DFT results

Within DFT-r2SCAN, Cd₄OS₃ [Pmn2₁, orthorhombic] is found to have an electronic permittivity by r2SCAN of 5.58.
ruthenium oxide (RuO₄) [P4̄3n, cubic] was studied in DFT-r2SCAN, where its electronic permittivity by r2SCAN equals 3.30.
Ba3SrSb2O9 [P63/m] was studied in DFT-r2SCAN, where its electronic permittivity by r2SCAN equals 3.55.
platinum tin selenide (PtSnSe) [P2₁3, cubic] was studied in DFT-r2SCAN, where its electronic permittivity by r2SCAN equals 21.71.